DFT results

| Crystal | Symmetry | Case | Theory | Remark | Result |
|---|---|---|---|---|---|
| CoPd | C2/m | -0.5% isotropic strain within the (100) plane | PBE | - | average volume per atom 13.3 Å³ per atom |
| BrCdI | - | isolated sheet | WC | doubtful | VBM depth below vacuum 6.42 eV |